Simulation summary

Crystal  Symmetry  Case  Functional  Remark  Result
N4Ti6VZr  Amm2  -  DFT-r2SCAN  -  density of states within about 0.4 eV of the Fermi level 0.506 states/eV per atom
Lu2O7SeV2  P1  dopants close together  DFT-PBEsol  doubtful  calculated widest gap near the Fermi level 0.761 eV
AsIn3Te4Zn  P1  Cd_{Zn} defect, substitution level 1/4  DFT (LDA)  -  calculated widest gap near the Fermi level 0.510 eV; calculated gap between filled and empty levels 0.510 eV
CdMgO4Zn2  I-4  Cu_{Cd} defect, substitution level 1/5  DFT-r2SCAN  -  net spin moment of the cell 1 μB; largest spin moment on one atom 0.667 μB
LaSiZn3  I4mm  (100) face, d_slab = 6.2 Å  r2SCAN+SOC  -  density of states within about 0.2 eV of the Fermi level 0.440 states/eV per atom
Sn2ZrF8  C2/m  sheet, 1 layer  rVV10  -  electron affinity 2.19 eV
InPt2SbSr  P21/m  (100) face, d_slab = 9.4 Å  r2SCAN+SOC  -  density of states within about 0.2 eV of the Fermi level 0.454 states/eV per atom
AgCuGe2P2S2  Pm  -  r2SCAN+SOC  -  density of states within about 0.4 eV of the Fermi level 0.102 states/eV per atom